* hexagonal Ge$_2$Pd$_6$Si (P$\bar{6}$): PET-MAD-S 1.6 (machine-learned potential) lowest optical phonon at the zone centre (negative if imaginary) 47.43 cm⁻¹
* tetragonal Cu$_2$O$_4$Si (I$\bar{4}$2m): PBEsol (remark: not the ground state; doubtful) formation energy -1.37 eV per atom
* PbBr2, sheet, +2.4% biaxial strain in its plane: PBEsol mean distance to the nearest neighbour 3.040 Å, height between the outermost atoms 3.206 Å, shortest distance from Br to its first shell of neighbours 3.040 Å, longest distance from Br to its first shell of neighbours 3.040 Å
* cubic Ir$_3$Ta (Pm$\bar{3}$m), on the lattice of FeIr3: WC density of states within about 0.2 eV of the Fermi level 0.331 states/eV per atom, mean Fermi velocity 6.575 10⁵ m/s
* defect chalcopyrite Ga$_2$HgSe$_4$, +1.5% uniaxial strain along [001]: PBEsol (remark: doubtful) static dielectric constant 13.4
* TaTi2VSi4 (Pmmm), -1.2% biaxial strain in the (001) plane: PBE density of states within about 0.2 eV of the Fermi level 0.553 states/eV per atom, energy relative to the unstrained cell 2.212 meV/atom, mean in-plane stress, positive in tension -2.047 GPa
* tetragonal Ba$_2$MoO$_6$Ti (P4/mmm): WC density of states within about 0.2 eV of the Fermi level 0.270 states/eV per atom
* tetragonal N$_2$NbRu (P4/mmm), at 3 GPa: PET-MAD-S 1.6 (machine-learned potential) (remark: without LO-TO splitting) highest zone-center phonon frequency 430 cm⁻¹
* LiBiPb2O6 (R3), -1.5% biaxial strain in the (0001) plane, other dimensions held: PBEsol hole mass (harmonic mean over directions) 1.937 m_e, energy relative to the unstrained cell 5.007 meV/atom, mean in-plane stress, positive in tension -3.495 GPa
* Ti3PtSi4 (Pm): PBEsol shortest distance from Pt to its first shell of neighbours 2.439 Å, longest distance from Pt to its first shell of neighbours 2.762 Å
* trigonal GaInN$_2$ (P3m1): PBEsol+D3 formation energy -0.44 eV per atom
* ZrSnS4, sheet, +2.4% uniaxial strain in its plane, at right angles to a shortest lattice vector, other dimensions held: r2SCAN electron affinity 6.31 eV
* tetragonal HfO$_8$Ti$_3$ (P$\bar{4}$m2): GW (G0W0 from PBE) computed smallest direct gap 3.878 eV
* In2GaAlN4 (Pm): GFN1-xTB (tight binding) volume 14.7 Å³ per atom
* monoclinic SSe$_7$Ti$_2$W$_2$ (Pm): LDA density of states within about 0.4 eV of the Fermi level 0.304 states/eV per atom
* monoclinic Al$_5$As$_6$Ga (Cm): PBEsol hole mass (harmonic mean over directions) 0.204 m_e